We ran B3LYP-D4/C-PCM on the fourth intermediate in the aqueous cleavage of the Si-N bond of Si(NHSiH3)3-NH2 (a cluster model of silicon nitride) by HF with H3PO4 (3 further explicit waters, etchant at 1 mol/L, its parts already together, associative path; at this point: adduct) and found that its distance between the central Si and the leaving N is 1.971 Å, its silicon–fluorine distance in the new bond is 1.729 Å and its bond angle between the newly attached and departing groups is 177 degrees.
We ran B3LYP-D4/C-PCM on the second intermediate species in Si–N bond rupture through attack of H$_{2}$PO$_{4}$⁻ on Si(OH)$_{3}$-N(SiH$_{3}$)$_{2}$ (a molecular model of silicon nitride) in aqueous medium (3 further explicit waters, etchant at 1 mol/L, associative path; at this point: adduct) and found that its distance between the central Si and the leaving N is 2.107 Å.
When the third transition state in the aqueous cleavage of the Si-N bond of Si(OH)3-N(SiH3)2 (a cluster model of silicon nitride) by two HF (3 further explicit waters, etchant at 1 mol/L, its parts already together, associative path; at this point: H transfer) is calculated with B3LYP-D4/C-PCM, the distance between the central Si and the leaving N is 1.823 Å and the magnitude of the imaginary frequency ν‡ is 608 cm-1.
We ran B3LYP-D4/C-PCM on the second transition state in the aqueous cleavage of the Si-N bond of Si(NH2)3-N(CH3)SiH3 (a cluster model of SiCN) by HF with H3O⁺ (3 further explicit waters, etchant at 1 mol/L, its parts already together, associative path; at this point: Si-O forms) and found that its distance between the central Si and the leaving N is 1.747 Å, its magnitude of the imaginary frequency ν‡ is 90 cm-1, its internuclear distance of the nascent Si–O bond is 2.529 Å and its angle between the forming bond and the leaving-group bond is 168 degrees.
We ran B3LYP-D4/C-PCM on the intermediate in the aqueous cleavage of the Si-N bond of Si(NHSiH3)2F-NHSiH3 (a cluster model of silicon nitride) by HCl (3 further explicit waters, etchant at 1 mol/L, its parts already together, associative path; at this point: adduct) and found that its distance between the central Si and the leaving N is 1.848 Å, its silicon–chlorine distance in the new bond is 2.411 Å and its bond angle between the newly attached and departing groups is 87 degrees.
We ran B3LYP-D4/C-PCM on TS1 for H$_{2}$SO$_{4}$-assisted Si–N hydrolysis of Si(NH$_{2}$)$_{2}$(OH)-NHSiH$_{3}$ (Si3N4 cluster model) in water (3 further explicit waters, etchant at 1 mol/L, its parts already together, associative path; at this point: Si-O forms) and found that its distance between the central Si and the leaving N is 1.682 Å, its magnitude of the imaginary frequency ν‡ is 90 cm-1, its internuclear distance of the nascent Si–O bond is 2.477 Å and its angle between the forming bond and the leaving-group bond is 84 degrees.
When the second transition state for cleavage of the Si-N bond in the silicon nitride cluster model Si(NH$_{2}$)$_{2}$F-NHSiH$_{3}$ by aqueous H$_{2}$PO$_{4}$⁻ (3 further explicit waters, etchant at 1 mol/L, associative path; at this point: H transfer) is calculated with B3LYP-D4/C-PCM, the distance between the central Si and the leaving N is 1.876 Å and the magnitude of the imaginary frequency ν‡ is 978 cm-1.
When the second transition state in the aqueous cleavage of the Si-N bond of SiH(NH2)2-NHSiH3 (a cluster model of hydrogen-rich nitride or polysilazane) by acid hydrolysis with H3O⁺ (3 further explicit waters, etchant at 1 mol/L, associative path; at this point: H transfer) is calculated with B3LYP-D4/C-PCM, the distance between the central Si and the leaving N is 1.733 Å and the magnitude of the imaginary frequency ν‡ is 566 cm-1.
We ran B3LYP-D4/C-PCM on the sixth transition state in the aqueous cleavage of the Si-N bond of Si(CH3)(NH2)2-NHSiH3 (a cluster model of SiCN) by HF (3 further explicit waters, etchant at 1 mol/L, associative path; at this point: H transfer) and found that its distance between the central Si and the leaving N is 2.064 Å and its magnitude of the imaginary frequency ν‡ is 1017 cm-1.
When the second transition state in the aqueous cleavage of the Si-N bond of Si(OH)3-N(SiH3)2 (a cluster model of silicon nitride) by NH2OH (by its O) (3 further explicit waters, etchant at 1 mol/L, associative path; at this point: H transfer) is calculated with B3LYP-D4/C-PCM, the distance between the central Si and the leaving N is 1.967 Å and the magnitude of the imaginary frequency ν‡ is 1050 cm-1.
When gaseous Si(NH2)(OMe)2⁻ (singlet, anion of: amidodimethoxosilicon) is calculated with ωB97X-D3(BJ), the r(Si-N) is 1.807 Å, the smallest silicon–oxygen internuclear separation (central atom to ligand) is 1.738 Å, the maximum Si–O distance (central atom to ligand) is 1.763 Å, the narrowest N–Si–O angle is 94 degrees, the largest nitrogen–silicon–oxygen bond angle is 102 degrees and the O–Si–O valence angle is 98 degrees.
When the reactant complex of the gas-phase ligand exchange Cu(iPr-amd) + SiH2Cl2 → CuCl + SiH2ClN(C(CH3)(NCH(CH3)2))(CH(CH3)2) (singlet; iPr-amd: N,N'-diisopropylacetamidinate) is calculated with ωB97X-D3(BJ), the Si-N bond distance (bond that forms during the reaction) is 3.66 Å and the Mayer bond order of the Si–N bond formed in the reaction is 0.05.
We ran B3LYP-D4/C-PCM on the second transition state for cleavage of the Si-N bond in the silicon nitride cluster model Si(NH$_{2}$)$_{3}$-NHSiH$_{3}$ by aqueous HF$_{2}$⁻ (3 further explicit waters, etchant at 1 mol/L, associative path; at this point: H transfer) and found that its distance between the central Si and the leaving N is 1.837 Å and its magnitude of the imaginary frequency ν‡ is 251 cm-1.
We ran ωB97X-D3(BJ) on gaseous Si(NH2)2 (name: diamidosilicon) and found that its center–ligand internuclear distance R(Si–N) is 1.718 Å and its N–Si–N valence angle is 100 degrees.
We ran B3LYP-D4/C-PCM on the third transition state in the aqueous cleavage of the Si-N bond of SiF3-NHSi(OH)3 (a cluster model of silicon nitride) by OH⁻ (3 further explicit waters, etchant at 1 mol/L, associative path; at this point: 2 H transfers) and found that its distance between the central Si and the leaving N is 1.889 Å and its magnitude of the imaginary frequency ν‡ is 1055 cm-1.
When the third transition state in the aqueous cleavage of the Si-N bond of Si(NHSiH3)2(OH)-NHSiH3 (a cluster model of silicon nitride) by HF with H3O⁺ (3 further explicit waters, etchant at 1 mol/L, its parts already together, associative path; at this point: Si-N breaks) is calculated with B3LYP-D4/C-PCM, the distance between the central Si and the leaving N is 2.648 Å and the magnitude of the imaginary frequency ν‡ is 88 cm-1.